| Crystal | System | Theory | Remark | ⁷¹Ga NMR quadrupolar coupling parameter C_Q [MHz] | Electric-field-gradient (EFG) asymmetry η |
|---|---|---|---|---|---|
| amorphous InGaZnO₄ with a low mass density of 5.53 g cm⁻³ | Ga atom (bonded to 4 O at 1.83 to 1.91 Å), non-defective cell, melt-quench realization 7 | DFT (r2SCAN) | such values missed their lab check; a learned potential made the glass | -18.3 | 0.13 |